Computed values

EuCu5 (P6/mmm) | DFT (PBEsol) | electronic mean free path λ at T = 300 K weighted by contribution to the current: 11 nm | conductivity spin polarization (σ_maj − σ_min)/(σ_maj + σ_min): 8 %
AgCr2Te4 (Fd-3m) | DFT (PBEsol) | electronic mean free path λ at T = 300 K weighted by contribution to the current: 9.4 nm | conductivity spin polarization (σ_maj − σ_min)/(σ_maj + σ_min): -52 %
Heusler Rh2MnSn | DFT (PBEsol) | electronic mean free path λ at T = 300 K weighted by contribution to the current: 13 nm | conductivity spin polarization (σ_maj − σ_min)/(σ_maj + σ_min): 50 %
Co7Pt (#225) | DFT (PBEsol) | electronic mean free path λ at T = 300 K weighted by contribution to the current: 42 nm | conductivity spin polarization (σ_maj − σ_min)/(σ_maj + σ_min): 90 %
MnGe (#191) | DFT (PBEsol) | electronic mean free path λ at T = 300 K weighted by contribution to the current: 8.0 nm | conductivity spin polarization (σ_maj − σ_min)/(σ_maj + σ_min): 52 %
NiPt3 (#65) | DFT (PBEsol) | electronic mean free path λ at T = 300 K weighted by contribution to the current: 10 nm | conductivity spin polarization (σ_maj − σ_min)/(σ_maj + σ_min): 37 %
AlB2-type MnB2 (#191) | DFT (PBEsol) | electronic mean free path λ at T = 300 K weighted by contribution to the current: 9.4 nm | abs((j_↑ − j_↓)/(j_↑ + j_↓)): 0.0 %
EuTl2 (#194) | DFT (PBEsol) | electronic mean free path λ at T = 300 K weighted by contribution to the current: 11 nm | abs((j_↑ − j_↓)/(j_↑ + j_↓)): 0.0 %
Ni2Pd (#71) | DFT (PBEsol) | electronic mean free path λ at T = 300 K weighted by contribution to the current: 64 nm | conductivity spin polarization (σ_maj − σ_min)/(σ_maj + σ_min): 79 %
MnAu8 (I4/mmm) | DFT (PBEsol) | electronic mean free path λ at T = 300 K weighted by contribution to the current: 12 nm | abs((j_↑ − j_↓)/(j_↑ + j_↓)): 0.0 %
FeCoB (#69) | DFT (PBEsol) | electronic mean free path λ at T = 300 K weighted by contribution to the current: 8.0 nm | conductivity spin polarization (σ_maj − σ_min)/(σ_maj + σ_min): 67 %
Co3Ga (Fm-3m) | DFT (PBEsol) | electronic mean free path λ at T = 300 K weighted by contribution to the current: 16 nm | conductivity spin polarization (σ_maj − σ_min)/(σ_maj + σ_min): 87 %
TiNiSi-type MnCoGe | DFT (PBEsol) | electronic mean free path λ at T = 300 K weighted by contribution to the current: 10 nm | conductivity spin polarization (σ_maj − σ_min)/(σ_maj + σ_min): 81 %
Fe3Co4Al (#123) | DFT (PBEsol) | electronic mean free path λ at T = 300 K weighted by contribution to the current: 33 nm | conductivity spin polarization (σ_maj − σ_min)/(σ_maj + σ_min): 89 %
antiperovskite Co3InN | DFT (PBEsol) | electronic mean free path λ at T = 300 K weighted by contribution to the current: 6.9 nm | conductivity spin polarization (σ_maj − σ_min)/(σ_maj + σ_min): 20 %
Cu2MnIn (Fm-3m) | DFT (PBEsol) | electronic mean free path λ at T = 300 K weighted by contribution to the current: 13 nm | conductivity spin polarization (σ_maj − σ_min)/(σ_maj + σ_min): 72 %